zircon-type O₄SiZr, sulfur atom occupying an oxygen lattice site, 1 out of 32 / MS0 (remark: doubtful: it includes the strain energy of another functional's geometry) / substitution energy: 5.40 eV
chalcopyrite AgGaS₂, carbon atom occupying a gallium lattice site, 1 out of 8 / GGA-PBEsol / substitution energy: 5.50 eV
Cu₄NbPt (F-43m), zinc atom occupying a copper lattice site, 1 out of 16 / HSE / substitution energy: -0.26 eV
wurtzite MgSe (P6₃mc), antimony atom occupying a selenium lattice site, 1 out of 24 / GGA-PBEsol / substitution energy: 3.45 eV
AlMgRh₂ (P4/mmm), cadmium atom occupying a magnesium lattice site, 1 out of 8 / GGA-PBEsol / substitution energy: 0.73 eV
TiSTe (P2/m), Se substituting for Te, 1 in 8 / rVV10 / substitution energy: -0.61 eV
Ca2MgPt4Al3 (P-4m2), Cd substituting for Mg, 1 in 4 / r2SCAN+D3(BJ)-ATM+SOC / substitution energy: 0.80 eV
Al₃P₂Sb (I-4m2), mercury atom occupying an aluminum lattice site (next to 2 P and 2 Sb), 1 out of 15 / MACE-MPA-0+D3(BJ) (machine-learned potential) / substitution energy: 1.13 eV
ordered Ga₀.₅Al₀.₅Te₀.₃₇₅Se₀.₆₂₅ (P3m1), antimony atom occupying a tellurium lattice site (site 1 of 3), 1 out of 9 / rVV10 / substitution energy: 1.16 eV
L12 Al₃Ti, magnesium atom occupying an aluminum lattice site, 1 out of 24 / PET-MAD-S 1.6 (machine-learned potential) / substitution energy: 0.65 eV
Pt7Cu (Fm-3m), Re substituting for Pt (next to 12 Pt), 1 in 28 / r2SCAN+rVV10 (remark: doubtful) / substitution energy: -1.11 eV
post-perovskite MgGeO3 (Cmcm), Pt substituting for Ge, 1 in 6 / PET-OMat-S (machine-learned potential) / substitution energy: 3.22 eV
S₂Ti (I4₁/amd), selenium atom occupying a sulfur lattice site, 1 out of 32 / AM05 (remark: doubtful: it includes the strain energy of another functional's geometry) / substitution energy: 0.33 eV
β1-Ni₃Si, iridium atom occupying a nickel lattice site, 1 out of 24 / GGA-PBEsol / substitution energy: 0.53 eV
MnPdTe₂ (R3m), phosphorus atom occupying a tellurium lattice site (next to 3 Mn and 1 Pd), 1 out of 14 / r2SCAN+rVV10 / substitution energy: 0.57 eV
Co₂GeMn (Fm-3m), tin atom occupying a manganese lattice site, 1 out of 8 / BEEF-vdW (remark: doubtful: it includes the strain energy of another functional's geometry) / substitution energy: 1.95 eV
montroydite (HgO) (Pnma), bismuth atom occupying a mercury lattice site, 1 out of 16 / r2SCAN+rVV10+SOC / substitution energy: 0.02 eV
wolframite-type InO₄V (P2/c), bromine atom occupying an oxygen lattice site (2-fold site), 1 out of 16 / GGA-PBEsol / substitution energy: 2.83 eV
GaB4P5 (Imm2), Ge substituting for B (site 1 of 2), 1 in 12 / HSE / substitution energy: 2.31 eV
GaOTi₃ (Cmcm), zirconium atom occupying a titanium lattice site (site 2 of 2), 1 out of 18 / r²SCAN / substitution energy: 0.32 eV
AlGa₅InSb₇ (Cm), tin atom occupying an antimony lattice site (site 4 of 7), 1 out of 21 / GGA-PBEsol (remark: doubtful) / substitution energy: 0.45 eV
Al₂CuSr (R-3m), zirconium atom occupying a strontium lattice site, 1 out of 8 / GGA-PBEsol / substitution energy: 0.62 eV
Mg5Sc3 (Cmmm), Lu substituting for Sc (14-fold site), 1 in 12 / HSE / substitution energy: 0.00 eV
Ag₂CaO₄ (I4₁/a), copper atom occupying a silver lattice site, 1 out of 8 / LDA (remark: doubtful: it includes the strain energy of another functional's geometry) / substitution energy: -0.97 eV
Ni₄P₂Zr (P4₂/mnm), tungsten atom occupying a zirconium lattice site, 1 out of 4 / rev-vdW-DF2 (remark: doubtful: it includes the strain energy of another functional's geometry) / substitution energy: 3.49 eV
FeGaHf₄ (P4/mcc), aluminum atom occupying a gallium lattice site, 1 out of 4 / r²SCAN / substitution energy: 0.43 eV
Se₈SiTa₄ (F-43m), antimony atom occupying a silicon lattice site, 1 out of 4 / HSE / substitution energy: -0.06 eV
orthorhombic CW₂, chromium atom occupying a tungsten lattice site, 1 out of 16 / HSE / substitution energy: 1.21 eV
Pt₃W (P6₃/mmc), niobium atom occupying a tungsten lattice site, 1 out of 6 / MS1 (remark: doubtful: it includes the strain energy of another functional's geometry) / substitution energy: -1.96 eV
TiAl3-type InPd₃, lithium atom occupying an indium lattice site, 1 out of 8 / rMS-RPBEl (remark: doubtful: it includes the strain energy of another functional's geometry) / substitution energy: 1.26 eV
CdSe (Pmmn), As substituting for Se (site 1 of 2), 1 in 12 / r2SCAN+rVV10 / substitution energy: 2.14 eV
K₂Te₃ (Pnma), barium atom occupying a potassium lattice site, 1 out of 16 / PET-MAD-S 1.6 (machine-learned potential) / substitution energy: -1.78 eV